DFT results

CdI2-type silicon disulfide (P-3m1) | LDA | median photon energy of the optical transitions 6.050 eV | total energy with respect to the I4/mcm structure -19.16 meV/atom
InWN3 (Pmc21) | HSE06+BSE | median photon energy of the optical transitions 4.576 eV
Cu2BiSbS2Cl4 (Amm2) | rev-vdW-DF2 | median photon energy of the optical transitions 3.884 eV